We ran r²SCAN on PdHfGe (space group P63mc) and found that its B0 is 146 GPa.
We ran r²SCAN on LuCoNi2B2 (space group P6/mmm) and found that its B0 is 220 GPa.
We ran GGA-PBE on PtTa3 (space group Pm-3n) and found that its B0 is 225 GPa.
When orthorhombic calcium ferrate(IV) is calculated with r²SCAN, the B0 is 178 GPa.